First-principles data

crystal, symmetry, experimental value, method, result
KLiMoO4, Cc, -, r2SCAN, calculated density 2.95 g/cm³; formation energy ΔEcp relative to the most competing phases -1 meV per atom; cohesive energy 5.08 eV/atom
orthorhombic SrPdAl, #63, -, r2SCAN, calculated density 5.39 g/cm³; formation energy ΔEcp relative to the most competing phases 50 meV per atom; cohesive energy 3.79 eV/atom; total DOS at the Fermi energy 0.48 per eV per atom
Th2Rh, I4/mcm, -, r2SCAN, calculated density 12.21 g/cm³; formation energy ΔEcp relative to the most competing phases 80 meV per atom; cohesive energy 6.37 eV/atom; total DOS at the Fermi energy 1.00 per eV per atom
cubic LaRh, #198, -, r2SCAN+rVV10, calculated density 8.30 g/cm³; formation energy ΔEcp relative to the most competing phases 163 meV per atom; cohesive energy 5.64 eV/atom; total DOS at the Fermi energy 0.15 per eV per atom
orthorhombic zinc tin nitride, #33, -, r2SCAN+rVV10, calculated density 6.59 g/cm³; formation energy ΔEcp relative to the most competing phases -107 meV per atom; cohesive energy 3.84 eV/atom
MoTe4Br, P-1, -, rev-vdW-DF2, calculated density 6.28 g/cm³; formation energy ΔEcp relative to the most competing phases -5 meV per atom
Pb3I4Br2, R-3m, -, rev-vdW-DF2, calculated density 5.93 g/cm³; formation energy ΔEcp relative to the most competing phases 10 meV per atom
monoclinic KBaNb2N4, #11, -, r2SCAN, calculated density 5.14 g/cm³; formation energy ΔEcp relative to the most competing phases 22 meV per atom; cohesive energy 5.48 eV/atom; total DOS at the Fermi energy 0.23 per eV per atom
rhombohedral BaPdBr6, #148, -, rev-vdW-DF2, calculated density 5.20 g/cm³
TmRuGe, Pnma, -, r2SCAN, calculated density 10.51 g/cm³; formation energy ΔEcp relative to the most competing phases -25 meV per atom; total DOS at the Fermi energy 0.79 per eV per atom
Nb2BS2, R-3m, -, r2SCAN+D3, calculated density 5.44 g/cm³; total DOS at the Fermi energy 0.552 per eV per atom
hexagonal KEuSnF6, #174, -, r2SCAN+rVV10, calculated density 5.54 g/cm³; cohesive energy 4.63 eV/atom; total DOS at the Fermi energy 0.49 per eV per atom
Li2AuIn, F-43m, -, r2SCAN, calculated density 7.96 g/cm³; formation energy ΔEcp relative to the most competing phases -38 meV per atom; cohesive energy 2.77 eV/atom; total DOS at the Fermi energy 0.29 per eV per atom
monoclinic SnNbCl7, #8, -, r2SCAN+rVV10, calculated density 3.07 g/cm³; formation energy ΔEcp relative to the most competing phases 35 meV per atom; cohesive energy 3.58 eV/atom
orthorhombic Ag2CdGeS4, #31, "density = 4.8334 g/cm³ (orthorhombic, Pmn2_1, X-ray density)", r2SCAN, calculated density 4.77 g/cm³; formation energy ΔEcp relative to the most competing phases -10 meV per atom; cohesive energy 3.26 eV/atom
tetragonal Li2NiH5, #123, -, PBEsol, calculated density 2.08 g/cm³; total DOS at the Fermi energy 0.07 per eV per atom